CCHCHC adsorbed on Rh(111) precovered with 4.0 CO per nm² (1.01 nm² cell) was studied in rev-vdW-DF2, where its shortest C–Rh bond length between adsorbate and surface equals 1.96 Å, its d_max(C-C) within the adsorbate equals 1.46 Å and its internal C-H bond length of the adsorbate equals 1.09 Å.